Crystal; Space group; Case; Functional; Remark; Result
Bi diffusion along the coincidence interface of Rh(111) with Al-terminated α-Al₂O₃(0001); -; 3:1 supercell match, relative rotation 30°, with the strain (-2.2% and -2.2%) applied to Al₂O₃; DFT (r2SCAN); "this method missed its lab check; an idealized interface; the cell's two interfaces act on each other across the thin layer"; "Q along [1̄01] (formation + migration) 2.31 eV; Q along [12̄1] (formation + migration) 2.31 eV; change in diffusion activation energy from bulk to boundary (direction of lowest activation energy) -0.87 eV; activation energy in the easiest direction minus the bulk value, plus the segregation energy -2.20 eV"
rutile titania; P4₂/mnm; Rh substituting for Ti, charge +2, spin 3/2, about C2 symmetry, nucleus: Rh with 6 O at 1.82 to 1.97 Å, part of the defect and with the most spin; hybrid DFT (HSE06); the ground state is unsure; "spin density integrated over the atom's Voronoi cell 1.306 electrons; N_s↑ − N_s↓ in the atom's PAW sphere 0.003 electrons; p contribution to the site's PAW-sphere spin magnetisation -0.003 electrons; d-orbital spin population in the atom's PAW sphere 1.301 electrons"
amorphous InGaZnO₄ with 6.9 OH/nm²; -; "loss peak (mostly the antisymmetric deformation of CH3 bonded to N; the higher in wavenumber of 2 such) in the infrared difference spectrum (after less before, reacting groups only, field normal to the surface, 20 cm-1 line width) of the step O-H* + O-SiMe2(NMe2)* → (O)2SiMe2* + HNMe2 (earlier: SiMe2(NMe2)2 binds at O-H and loses NMe2 as HNMe2), A_cell = 1.2 nm²"; r2SCAN+rVV10; "not checked against measurements; one small patch, and a learned potential made the glass; the product may have lower forms"; loss of infrared intensity per cell, expressed as that of a single line of equal height 1.7 km/mol
gaseous Hf(MeCp); -; name: (methylcyclopentadienyl)hafnium; binary-encounter-Bethe (BEB) theory on G0W0 levels//ωB97X-D3(BJ); not checked against measurements; "total electron impact ionisation cross-section at 50 eV 21.7 Å²; total electron impact ionisation cross-section at 70 eV 21.9 Å²; total electron impact ionisation cross-section at 100 eV 20.6 Å²; total electron impact ionisation cross-section at 200 eV 15.7 Å²; total electron impact ionisation cross-section at 500 eV 8.98 Å²; total electron impact ionisation cross-section at 1000 eV 5.39 Å²"
amorphous HfO₂ on an amorphous SiO₂ substrate; -; "Si atom (bonded to 4 O at 1.60 to 1.64 Å; 7.4 Å from the defect's centre; 1.5 Å into the amorphous SiO2 from the other interface) at interstitial H (charge +1; 5.7 Å into the amorphous SiO2 from the interface) in a stack"; hybrid DFT (HSE06); one small model of the interface; q_Si (IAO, ground state) 1.82 e
ruthenium monosilicide (RuSi); Pm3̄m; vacancy-mediated migration of Ti, substitutional on the Ru site, paired with V_Ru; PBEsol on r2SCAN geometries; "not checked against measurements; an upper bound; sensitive to the numerical settings; activation energies built on it missed their lab check"; "migration barrier in all three dimensions 3.63 eV; E_saddle,max (solute hops) − E_min (solute–vacancy pair) 1.88 eV"
ZrSSe (S-Zr-Se upward) on PtSe₂, AbC AcB stacked heterobilayer; -; stacking listed bottom to top, anions in uppercase, layers strained to a common in-plane lattice constant; rev-vdW-DF2; not checked against measurements; "Δφ (electrostatic potential in vacuum, above minus below) 88.1 mV; in-plane rigid-layer mode frequency 12.0 cm⁻¹; LB mode frequency (rigid-layer approximation) 27.9 cm⁻¹"
diamond (carbon); -; substitutional Na, spin-polarized, total moment 2 μB at charge state +1 and 3 μB at charge state 0, not the lowest-energy structure but a metastable one at charge state +1; DD-r2SCAN; "may be a broken-symmetry spin state; such values missed their lab check"; "emission bandwidth at 0 K for electron capture by a center of charge +1 0.16 eV; emission linewidth at 0 K for hole capture by the 0 charge state 0.17 eV"
o-hafnia; Pca2₁; C substituting for O complexed with Si substituting for Hf, charge +1, at a 4-fold site of O, C1 symmetry, atom: the defect's Si, with 3 O and 1 C as neighbours; DFT (r2SCAN); -; "ω_E (stiffest axis, all other atoms clamped) 630 cm⁻¹; Einstein wavenumber along the intermediate principal axis (all other atoms fixed) 609 cm⁻¹; lowest principal Einstein frequency of the atom with the rest of the lattice held fixed 519 cm⁻¹"
gaseous Cu(nacnac)(OH2)⁻; -; doublet, in loosely held pieces, anion of: aqua(N,N'-dimethyl-2,4-pentanediiminato)copper; ωB97X-D3(BJ); the ion is at best metastable; "minimum internuclear distance r_min(Cu–N) 1.998 angstrom; Cu-O internuclear distance 3.621 angstrom"
trinickel silicide (Ni₃Si); Pm3̄m; anti-site disordering, long-range order 0.74, with 1 for full order and 0 for random, initialized ferromagnetically, frozen ions, averaged over crystal directions; PBEsol + Kubo-Greenwood; "not checked against measurements; unreliable and perhaps mostly an artifact, as the method gives even the perfect crystal a sizable resistivity; the host has few or slow carriers, so it may be off severalfold"; "ρ_0↑ (↑ = spin parallel to the starting moments) 250 micro-ohm cm; spin-resolved residual resistivity for spin opposite to the starting magnetization 260 micro-ohm cm"
otherwise H-covered Ge(001)-2×1; -; "reaction C(CH3)3* → H* + CH2C(CH3)2(g) (β-hydride elimination; the group's β H atom goes to the Ge atom that bore the alkyl) at the two atoms of one dimer (Ge-C(CH3)3 and Ge-H), 2.56 nm² cell"; HSE06-D3(BJ)//r2SCAN+rVV10; not checked against measurements; energy of reaction to the separated products 1.49 eV
Ca on Ga's site with added H near the interface of Al2O3 on GaN(0001); -; 3.3 Å into the GaN from interface 1, the Ga face, (0001), of GaN against Al2O3; hybrid DFT (HSE06); one site in one model; net spin moment, q = +2 0.00 Bohr magnetons
a free-standing (001) film of 6 cation layers cut from polar orthorhombic (Pca21) HfO2; -; polar axis c, 1×2 cell, with 2 × (OH⁻ added on the positive face and H⁺ added on the negative face), doped with 2 Lu for Hf and 1 O vacancy per 52 Å² cell, dopants in the middle layers; r2SCAN+rVV10; not checked against measurements; "average bond-vector distortion on doping, cation layer 1 counted from the P⁺ face 0.02 angstrom; average bond-vector distortion on doping, cation layer 2 counted from the P⁺ face 0.05 angstrom; average bond-vector distortion on doping, cation layer 3 counted from the P⁺ face 0.17 angstrom; average bond-vector distortion on doping, cation layer 4 counted from the P⁺ face 0.31 angstrom; average bond-vector distortion on doping, cation layer 5 counted from the P⁺ face 0.51 angstrom; average bond-vector distortion on doping, cation layer 6 counted from the P⁺ face 0.49 angstrom"
gallium(III) nitride (GaN); -; Sn substituting for Ga complexed with a N self-interstitial, most favourable atomic arrangement for each defect charge; DD-r2SCAN; "the pair may not be bound; not checked against measurements"; "lowest principal elastic dipole moment at charge +1 and E_F = E_v (positive sign: defect expands the lattice) 17.3 eV; elastic dipole P_mid (intermediate eigenvalue, positive for outward expansion of the crystal), charge +1, E_F = VBM 21.7 eV; largest principal elastic dipole component, q = +1, Fermi level referenced to and set at the VBM (positive sign for lattice dilation) 33.4 eV"
hydroxylated α-Al₂O₃(0001) surface with 15.3 bridging OH groups per nm²; -; "N atom (in C10H24N3W; bonded to C and W; accepting an H bond from O; one of 2 alike) of the adsorbed product of the step O-H* + W(NtBu)2(NMe2)2 → O-W(NtBu)2(NMe2)* + HNMe2, coverage 0.73 × 10¹⁴ cm⁻²"; r2SCAN ΔSCF on r2SCAN+rVV10 geometries; "not checked against measurements; the product may have lower forms"; "core-level N 1s binding-energy shift (relative to N bonded to C and W in gaseous W(NtBu)2(NMe2)2) -1.60 eV; initial-state part of the N 1s shift (relative to N bonded to C and W in gaseous W(NtBu)2(NMe2)2) -0.88 eV; final-state (screening) part of the N 1s shift (relative to N bonded to C and W in gaseous W(NtBu)2(NMe2)2) -0.72 eV"
protolytic elimination of HCl from RhHCl₂ + H₂ to form RhH₂Cl in the gas phase; -; -; ωB97X-D3(BJ); -; "entropy of reaction at 298 K and 1 bar 10.0 J/(mol K); ΔZPVE from reactants to products 10.1 kJ mol⁻¹"
reaction Ir(MeCp)(cod)* → Ir(cyclo[CCH2CH2CHCHCH2CH2CH])(MeCp)* + H* on Ir(111); -; cod: 1,5-cyclooctadiene; harmonic transition-state theory on RPBE//rev-vdW-DF2; "an adsorbate's ring lies on the surface, and has nearly left its metal; no saddle was found on the path"; lg(k_rev/s⁻¹) at 300 °C, site-normalised, unit coverages -9.9
rhombohedral LAO; -; Si interstitial defect; DFT (r2SCAN); -; "Bader charge of the Si atom in charge state +4 3.26 e; Bader charge of the Si atom in charge state +3 2.71 e; Bader charge of the Si atom in charge state +2 2.20 e; Bader charge of the Si atom in charge state +1 1.84 e; Bader charge of the Si atom in charge state 0 1.29 e"
the reaction RhH(CO)4* → RhH(CO)3* + CO* on Rh(111) precovered with 6.0 NH per nm²; -; 1.01 nm² cell; r2SCAN+rVV10//rev-vdW-DF2; "the same calculation in rev-vdW-DF2 missed its lab check on clean surfaces' barriers; no saddle, as the path falls straight to the products; the slab's lower magnetic state isn't used"; E_max(proposed path) − E(gas-phase reactant) -3.43 eV
quartz (silicon dioxide); P3₂21; Mg substituting for Si complexed with Sn substituting for Si, most favourable atomic arrangement for each defect charge; HSEsol; "the supercell may bias an open shell's anisotropy; not checked against measurements"; "strain derivative of the defect formation energy, dE_f/dε, for biaxial tension in the (001) plane, q = -1, E_F at the VBM -108 meV/%; lowest slope of formation energy vs. tensile strain among defect orientations, uniaxial stress along [100], charge -1, Fermi level at the valence band maximum -74 meV/%; strain coefficient of the formation energy (tension positive) for uniaxial loading along [100] with free lateral relaxation, most positive over orientations, charge -1, Fermi level at E_V -25 meV/%"
interstitial O near the SiO₂/Si(001) interface with 1.5% in-plane biaxial tension; -; on the amorphous SiO₂ side of interface 2 at 5.1 Å, 1 O + 1 Si neighbours in the 0 state and 2 Si in the -2 state; hybrid DFT (HSE06); "one site in one model; the defect moves or rebonds away from this site; its depth differs with its charge; this method missed its lab check"; "thermodynamic transition level ε(0/-1) relative to the Si valence band maximum 0.16 eV; trap depth below the Si conduction band, 0/-1 transition 0.72 eV; Fermi level above the amorphous SiO₂ VBM at which charge states 0 and -1 have equal formation energy 4.10 eV; energy from the 0/-1 transition level up to the amorphous SiO₂ CBM 3.37 eV"
a-InGaZnO (In:Ga:Zn = 2:1:3); -; "O atom (bonded to 1 In, 1 Ga and 2 Zn; to 2 In and 2 Zn without the defect; 3.79 Å from the defect) at an O vacancy (charge +2; the missing O was bonded to 1 In and 3 Zn; nearest metals Zn at 1.9 Å, Zn at 2.1 Å, In at 2.5 Å, Zn at 2.6 Å and Zn at 3.1 Å)"; DFT (r2SCAN); "not checked against measurements; a learned potential made the glass; without the cell's charged background, about 0.2 eV higher per unit of positive charge; with the core hole its sign may differ"; "O 1s binding energy shift without final-state effects, relative to the O average in the defect-free film -0.83 eV; defect-induced initial-state shift in the O 1s binding energy of the same atom -0.15 eV"
CuAl₂ (θ phase) (211) twin boundary with Zr on Cu sites; -; one solute per 0.74 nm² of boundary area; RPBE; "not checked against measurements; a lower, rearranged form isn't counted; may depend strongly on the coverage"; Rice-Wang ΔW_sep per solute, most favorable free-surface site on either side of the fracture (< 0 embrittling) -0.39 eV
H-covered InP(001)-2×2; -; neutral O atom on P's site, every dimer bearing a single H, lateral cell area of 1.39 nm²; RPBE//r2SCAN+rVV10; "r2SCAN+rVV10 missed its lab check; a structure isn't fully relaxed"; segregation energy from the ninth atomic layer to the top atomic layer (a threefold site next to one anion) (negative if favourable) -0.43 eV
amorphous As2Se3; -; one NO molecule; PBE0-D3(BJ) on r2SCAN+rVV10 geometries; "not checked against measurements; a learned potential made the glass; the search can miss sites where the gas takes an electron or reacts"; insertion energy at the most favorable site (from the gas phase, negative when bound, median across 5 cells) -0.19 eV
α-Ga2O3 (R-3c) with Ti on 1.56% of the Ga sites (6.5×10²⁰ cm⁻³); -; periodic array of neutral dopants, at the undoped r2SCAN lattice, site symmetry 1, no spin-orbit coupling; TASK on r2SCAN geometries; "the same calculation in HSE06 missed its lab check; another form is close in energy, and other methods may prefer it; other states lie between the host-like edges"; computed bandgap shift upon doping, measured between the host-like band edges 0.060 eV
gaseous YCl2(SH); -; name: dichloro(sulfanyl)yttrium; G0W0@ωB97X-D3(BJ)//ωB97X-D3(BJ); not checked against measurements; "electron binding energy of occupied level 1, numbered downward from the highest with degenerate levels taken together 10.1 eV; electron binding energy of occupied level 2, numbered downward from the highest with degenerate levels taken together 10.6 eV; electron binding energy of occupied level 3, numbered downward from the highest with degenerate levels taken together 11.8 eV; electron binding energy of occupied level 4, numbered downward from the highest with degenerate levels taken together 12.1 eV; electron binding energy of occupied level 5, numbered downward from the highest with degenerate levels taken together 12.4 eV; electron binding energy of occupied level 6, numbered downward from the highest with degenerate levels taken together 12.9 eV"
surface obtained from bare rutile SnO₂(110) by removing 3.1 O per nm² and incorporating 2 Br for every O lost; -; A = 1.29 nm² per surface cell; HSE06//r2SCAN+rVV10; sensitive to the slab's thickness; "energy of the highest occupied electronic state in the slab's upper half, with the vacuum level at zero -7.54 eV; vacuum-referenced CBM projected on the upper half of the slab -5.40 eV"
gas-phase reaction Ru(cymene) + C6H5OH → RuH(OC6H5)(cymene); -; "second reactant: a molecular model of a phenolic hydroxyl; surface modeled: an oxidised carbon mask, or a resist; cymene: p-cymene"; PBE0-D3(BJ)//ωB97X-D3(BJ) (ωB97X-V for some structures); "not checked against measurements; the new group bends back onto the metal, which a surface may not allow"; ΔH of reaction at 298 K -200.0 kJ mol⁻¹
TiSi2; Cmcm; interstitial Ga; RPBE on r2SCAN geometries; "not checked against measurements; it pushes an atom of Si off its site"; solution energy of Ga relative to bulk Ga 4.13 eV
a 6-atom Sn cluster on β-Si3N4(10-10) with 4.5 NH2 and 4.5 NH per nm²; -; lowest heaped or upright form; r2SCAN+rVV10; -; "minimum Sn–Sn distance within the cluster 2.87 angstrom; shortest distance to a surface N atom 2.33 angstrom; cluster net charge from Bader analysis -0.04 e; Hirshfeld net spin population N↑ − N↓ of the cluster 0.0 Bohr magnetons; adhesion energy from a single-point free-cluster reference at the supported geometry (positive if bound) 1.44 eV"